DFT results

r²SCAN predicts that rhombohedral YTiN2 (No. 166) has an interband contribution to ε2 at 0.5 eV of 20, an interband contribution to ε2 at 0.75 eV of 13, an interband contribution to ε2 at 1 eV of 6.1, an interband contribution to ε2 at 1.25 eV of 4.4, an interband contribution to ε2 at 1.5 eV of 3.5 and an interband contribution to ε2 at 2 eV of 2.4.